Calculated properties

NaYGeSe4 [No. 11] / r²SCAN / V/N: 26.5 A^3/atom
Zr2VO5(PO4) [No. 12] / r²SCAN / optical dielectric constant: 3.80 / lowest optical phonon frequency: -58 cm^-1 / maximum phonon frequency ω_max at Γ (with NAC): 1196 cm^-1 / maximum principal refractive index n_max: 2.03 / maximum principal value of the zirconium Born effective charge tensor: 7.54 e
CaLaGaO4 [No. 36] / r²SCAN / density: 5.80 g/cm3 / formation energy ΔE_cp relative to the most competing phases: 59 meV per atom / E_coh: 5.88 eV per atom
SrMgAsH [No. 156] / r²SCAN / static ε_r: 15.3
PbTe2F10 [P-4m2] / r2SCAN+rVV10 / V/N: 15.7 A^3/atom
Ta2NbGaB4 [No. 156] / linear response in PBEsol / electron-phonon mass enhancement parameter λ: 0.39
NaScH4 [No. 123] / r2SCAN+rVV10 / V/N: 10.4 A^3/atom
Th2Sb3Se [No. 99] / r2SCAN+rVV10 / calculated bandgap energy: 0.00 eV
Lu2RhIr [No. 123] / r²SCAN / V/N: 18.5 A^3/atom
Cd3AsBr3 [No. 6] / DD-RSH-CAM with spin-orbit coupling / calculated DD-RSH-CAM direct–fundamental gap difference E_g,dir − E_g: 0.00 eV
K3Au3As2 [R-3m] / r2SCAN+rVV10 / density: 6.66 g/cm3 / formation energy ΔE_cp relative to the most competing phases: -53 meV per atom / E_coh: 3.08 eV per atom
NaNi2As2 [No. 148] / r2SCAN+rVV10 / Drude plasma energy (maximum over directions): 5.37 eV / ω_p,max/ω_p,mid: 6.5